Crystal & Space group & System & Method & Remark & Result \\
\hline
Ag$_{2}$TeS$_{2}$Se & #9 & neutral S-on-Se antisite defect, 48-atom simulation cell & B1WC & - & theoretical largest energy gap near the Fermi level 2.216 eV; theoretical gap between the highest occupied and lowest unoccupied levels 2.216 eV \\
Li$_{2}$MnBr$_{5}$ & #8 & Ni on the Mn site, 1 in every 4 substituted & r²SCAN & - & net spin magnetisation per cell 3 μB; highest spin magnetic moment among all atomic sites 3.864 μB \\
Y6PAs5 & C2/m & Ba substituting for Y (site 1 of 2), 1 in 18 & GGA-PBEsol & - & substitution energy E$_{sub}$ 2.42 eV \\
La4Ir3RhAu2 & Cm & - & r2SCAN-L & - & density of electronic states g(E) within roughly 0.4 eV on either side of the Fermi level 0.611 states/eV per atom; enthalpy of mixing ΔH$_{mix}$ from the Cmmm end members La$_{2}$Rh$_{2}$Au and La$_{2}$Ir$_{2}$Au -1.477 meV atom⁻¹ \\
Y$_{2}$Ni$_{4}$ZnAs$_{3}$ & #115 & neutral Ni vacancy (site 3 of 3), 30-atom supercell, elemental reference states & r²SCAN & - & formation energy 0.51 eV \\
ZrPtZnIn & #216 & - & SevenNet-l3i5 (machine-learned potential) & - & atomic volume 18.2 Å3/atom \\
Ga2NP & R3m & - & r²SCAN & - & lattice parameter a 3.527 angstrom; c-axis length 34.78 angstrom \\
Hf$_{6}$C$_{5}$ & #166 & neutral Hf vacancy (site 3 of 3), C-rich case, periodic cell with 33 atoms & HSE & doubtful: it includes the strain energy of another functional's geometry & formation energy 3.62 eV \\
Mo$_{2}$V$_{2}$S$_{5}$Se$_{3}$ & #6 & neutral vanadium vacancy (next to 1 S and 5 Se), 24-atom simulation cell & vdW-DF2 & doubtful: the cell, or its vacuum, may be too small for this result & density of electronic states g(E) within roughly 0.4 eV on either side of the Fermi level 0.383 states/eV per atom \\
Ti$_{2}$ZnN MAX phase & - & Ir on the Zn site, 1 in every 8 substituted & SOGGA & doubtful: it includes the strain energy of another functional's geometry & substitution energy E$_{sub}$ -0.27 eV \\
Ta$_{2}$NbCN$_{2}$(11$\bar{2}$0) slab & #156 & d$_{slab}$ = 7.4 Å & r2SCAN+SOC & - & density of electronic states g(E) within roughly 0.2 eV on either side of the Fermi level 0.513 states/eV per atom \\
InVSe$_{2}$(11$\bar{2}$0) slab & #187 & d$_{slab}$ = 6.6 Å & HSE & doubtful: it includes the strain energy of another functional's geometry & surface formation energy 0.65 J m-2 \\
Sr$_{2}$RuCuO$_{6}$ & #87 & - & HISS & - & density of electronic states g(E) within roughly 0.2 eV on either side of the Fermi level 0.111 states/eV per atom; spin polarisation near the Fermi level 63.20 %; highest spin magnetic moment among all atomic sites 1.800 μB \\
Mg$_{2}$TaN$_{3}$(100) slab & #36 & d$_{slab}$ = 10.1 Å & optB86b-vdW & - & VBM depth below vacuum 4.90 eV \\
orthorhombic LaYO$_{3}$ & #62 & Pb on the Y site, 1 in every 8 substituted & HSE & - & theoretical largest energy gap near the Fermi level 2.483 eV; theoretical gap between the highest occupied and lowest unoccupied levels 0.674 eV; net spin magnetisation per cell 0.999 μB; highest spin magnetic moment among all atomic sites 0.292 μB \\
Be2Y2SiO7 & P-421m & (100) surface, 10.9 Å film & r2SCAN+D3(BJ) & - & CBM depth below vacuum 1.20 eV \\
CaIr2Sn2 & P4/nmm & - & PET-MAD-S 1.6 (machine-learned potential) & - & elastic stiffness c44 18.40 GPa; isotropic Poisson ratio (VRH) 0.398; polycrystalline longitudinal sound velocity 3.846 km/s; polycrystalline shear wave velocity 1.582 km/s; elastic-constant Debye temperature T$_{D}$ 192.0 K \\
Cu2CdO4 & Fd-3m & - & GGA-PBEsol & - & atomic volume 11.3 Å3/atom \\
Ga$_{2}$TaSbO$_{8}$ & #65 & Sn on the Ga site, 1 in every 8 substituted & GGA-PBEsol & doubtful & net spin magnetisation per cell 0.177 μB; highest spin magnetic moment among all atomic sites 0.035 μB \\
K$_{2}$Ir$_{2}$TeSe$_{3}$ & #8 & - & r²SCAN & - & atomic volume 24.3 Å3/atom \\
Mo$_{2}$RhNi & #47 & - & r2SCAN+rVV10 & - & density of electronic states g(E) within roughly 0.2 eV on either side of the Fermi level 0.727 states/eV per atom; ⟨v$_{F}$⟩ 3.649 10⁵ m/s \\
Na$_{2}$PbMnBr$_{6}$ & #146 & S on the Br site (site 1 of 2), 1 in every 18 substituted & PBEsol+DMFT & - & largest local d moment surviving at long times in the paramagnet 4.872 μB; largest unscreened (instantaneous) d-shell local moment 4.885 μB \\
CdZn4SeTe4 & R3m & - & HSE & - & atomic volume 29.0 Å3/atom \\
Zr$_{3}$Ta$_{3}$Al$_{2}$C$_{4}$ & #156 & Sn on the Al site (next to 6 Al, 3 Ta and 3 Zr), 1 in every 6 substituted & GGA-PBEsol & - & substitution energy E$_{sub}$ -0.42 eV \\
PdNi$_{2}$(10$\bar{1}$0) slab & #164 & d$_{slab}$ = 9.0 Å & vdW-DF2 & - & density of electronic states g(E) within roughly 0.2 eV on either side of the Fermi level 1.660 states/eV per atom; spin polarisation near the Fermi level -67.85 %; highest spin magnetic moment among all atomic sites 0.782 μB \\
B11 TiAg & #129 & Pb on the Ti site, 1 in every 16 substituted & r²SCAN & - & density of electronic states g(E) within roughly 0.4 eV on either side of the Fermi level 0.538 states/eV per atom \\
Ga$_{6}$PAs$_{2}$Sb$_{3}$ & #1 & Sn on the Sb site (site 3 of 3), 1 in every 6 substituted & optB88-vdW & doubtful: it includes the strain energy of another functional's geometry & substitution energy E$_{sub}$ 0.50 eV \\
TiPt2Cu & I4/mmm & (100) surface, 5.8 Å film & r²SCAN & - & work function 4.84 eV \\
Pt$_{3}$Ni & - & slab model of the (100) surface, around 8 angstroms thick, outermost nickel swapped out for tungsten & HISS & - & theoretical band-gap energy 0.00 eV \\
Sr$_{2}$Ti$_{2}$O$_{5}$ & #123 & - & WC & - & density of electronic states g(E) within roughly 0.4 eV on either side of the Fermi level 0.357 states/eV per atom \\
CdZn2STe2 & P3m1 & neutral Cd vacancy, 24-atom cell, from the pure elements & r²SCAN & - & formation energy 3.33 eV \\
FeCo$_{2}$S$_{4}$ & #141 & - & GGA-PBEsol & - & density of electronic states g(E) within roughly 0.4 eV on either side of the Fermi level 0.671 states/eV per atom \\